DFT results

| Crystal | Symmetry | System | Method | Remark | Result |
|---|---|---|---|---|---|
| orthorhombic WTi3Si2Ge2 | Pmmm | - | HSE06 hybrid DFT | doubtful: it includes the strain energy of another functional's geometry | formation energy -0.32 eV/atom |
| tetragonal molybdenum ruthenium silicide MoRu2Si | P4/mmm | - | PET-OMat-S (machine-learned potential) | - | volume 13.7 Å³/atom |
| cubic Fe2Rh intermetallic | Fd-3m | - | HSE06 hybrid DFT | doubtful | lowest optical phonon at the zone centre (negative if imaginary) -56.94 cm⁻¹ |
| tetragonal francium rubidium tantalum oxide FrRb2TaO4 | I-42m | under biaxial strain of +1% in the (001) plane | r²SCAN+D3(BJ)-ATM | without LO-TO splitting | highest zone-center phonon frequency 831 cm-1 |